DFT results

amorphous In-Ga oxide (In:Ga = 3:1), In atom (bonded to 6 O; 3.48 Å from the defect) at an O vacancy holding one H (charge +1; as H on metal; the missing O was bonded to 3 In and 1 Ga; nearest metals In at 2.0 Å, In at 2.1 Å, Ga at 2.1 Å, In at 2.7 Å and Ga at 3.7 Å) by DFT (r2SCAN) (remark: not checked against measurements; a learned potential made the glass; without the cell's charged background, about 0.2 eV higher per unit of positive charge; with the core hole its sign may differ) -> ΔEB(In 1s, initial state) with respect to the pristine-film In average -0.19 eV, defect-induced initial-state shift in the In 1s binding energy of the same atom 0.02 eV